r2SCAN run on Cu4Zn5Si [C2/m, no. 12] finished: real part of the dielectric function at 633 nm = -14, ε2 at 633 nm = 19
r2SCAN run on CaIrAl6 [P4/mmm, no. 123] finished: real part of the dielectric function at 633 nm = -0.26, ε2 at 633 nm = 11
r2SCAN run on Mg3Ag2Au2 [C2/m, no. 12] finished: real part of the dielectric function at 633 nm = -14, ε2 at 633 nm = 12
r2SCAN run on TiCuP2 [P4/nmm] finished: real part of the dielectric function at 633 nm = 7.1, ε2 at 633 nm = 27
r2SCAN run on Y3PdAu2 [P4/mmm, no. 123] finished: real part of the dielectric function at 633 nm = -4.7, ε2 at 633 nm = 4.5
r2SCAN run on Sr3Sn4 [Immm, no. 71] finished: real part of the dielectric function at 633 nm = 10, ε2 at 633 nm = 12
r2SCAN run on PrNi2Sn2 [I4/mmm] finished: real part of the dielectric function at 633 nm = 4.7, ε2 at 633 nm = 8.8
r²SCAN+rVV10 run on CsNa2Te2 [P21/m] finished: real part of the dielectric function at 633 nm = 4.6, ε2 at 633 nm = 0.25
r2SCAN run on Ni5PdP2 [Immm, no. 71] finished: real part of the dielectric function at 633 nm = -0.24, ε2 at 633 nm = 18
r2SCAN run on La2NiPt3Al4 [P-4m2, no. 115] finished: real part of the dielectric function at 633 nm = -4.9, ε2 at 633 nm = 15
r2SCAN run on BaMgAl [Pnma, no. 62] finished: real part of the dielectric function at 633 nm = -2.7, ε2 at 633 nm = 17
r2SCAN run on Rh4ZnAl3 [I4/mmm, no. 139] finished: real part of the dielectric function at 633 nm = 0.85, ε2 at 633 nm = 18
r2SCAN run on Mg3TaIr4 [P4/mmm, no. 123] finished: real part of the dielectric function at 633 nm = 6.9, ε2 at 633 nm = 21
r²SCAN+rVV10 run on Ba2LaSe3 [P-3m1, no. 164] finished: real part of the dielectric function at 633 nm = 1.7, ε2 at 633 nm = 1.5
r2SCAN run on Ta2Nb10RhAu3 [Pmmm, no. 47] finished: real part of the dielectric function at 633 nm = -6.9, ε2 at 633 nm = 33
r2SCAN run on ScMgRu [Cmcm, no. 63] finished: real part of the dielectric function at 633 nm = 1.4, ε2 at 633 nm = 18
r2SCAN run on La2CCl [R-3m] finished: real part of the dielectric function at 633 nm = 3.3, ε2 at 633 nm = 5.1
r2SCAN run on Pr2MgNi2 [P4/mbm, no. 127] finished: real part of the dielectric function at 633 nm = -5.1, ε2 at 633 nm = 23
r2SCAN run on Nb14InSn [Cmmm, no. 65] finished: real part of the dielectric function at 633 nm = -8.8, ε2 at 633 nm = 26
r2SCAN run on Zr4AlGe [I422, no. 97] finished: real part of the dielectric function at 633 nm = 2.1, ε2 at 633 nm = 18
r2SCAN run on Ca3Rh2Ge7 [Cmmm] finished: real part of the dielectric function at 633 nm = -6.4, ε2 at 633 nm = 15
r2SCAN run on Y3Pd2Zn9 [Immm, no. 71] finished: real part of the dielectric function at 633 nm = -13, ε2 at 633 nm = 16
r2SCAN run on AgAu7Ga2 [I4/mmm, no. 139] finished: real part of the dielectric function at 633 nm = -19, ε2 at 633 nm = 5.3
r2SCAN run on BaNi3Sn2 [P63/mmc, no. 194] finished: real part of the dielectric function at 633 nm = -0.72, ε2 at 633 nm = 10
r2SCAN run on HfAl2 [I41/amd, no. 141] finished: real part of the dielectric function at 633 nm = 0.46, ε2 at 633 nm = 24
r2SCAN run on Hf5NbIn2 [I4/mmm, no. 139] finished: real part of the dielectric function at 633 nm = -0.07, ε2 at 633 nm = 25
r2SCAN run on Ni5SiP [P4/mmm, no. 123] finished: real part of the dielectric function at 633 nm = -6.1, ε2 at 633 nm = 20
r2SCAN run on Sr3Ni2Sn3 [C2/m, no. 12] finished: real part of the dielectric function at 633 nm = -5.1, ε2 at 633 nm = 11
r2SCAN run on Y3Ni2RhIn3 [P-62m, no. 189] finished: real part of the dielectric function at 633 nm = 1.7, ε2 at 633 nm = 15
r2SCAN run on CoPt4Be [P4/mmm] finished: real part of the dielectric function at 633 nm = -14, ε2 at 633 nm = 23
r2SCAN run on Ho3InN [Pm-3m] finished: real part of the dielectric function at 633 nm = 7.4, ε2 at 633 nm = 29
r2SCAN run on La2CoPtC [P4/mmm, no. 123] finished: real part of the dielectric function at 633 nm = -0.75, ε2 at 633 nm = 21